DFT results

| Compound | System | Method | Remark | Axial ⁹¹Zr hyperfine coupling b (A∥ = a + 2b) [MHz] |
|---|---|---|---|---|
| baddeleyite (zirconium oxide) | complex formed by an Al-on-Zr substitution and a Sc-on-Zr substitution (Al_Zr–Sc_Zr), charge -1, spin 1/2, about C1 symmetry, nucleus: Zr with 7 O at 2.05 to 2.31 Å, 2.31 Å from the atom with the most spin | r2SCAN on HSE06 geometries | this charge is never the stable one; the isotropic part lacks core polarization; in a test radical the isotropic part was over 25% off the all-electron value | 0.61 |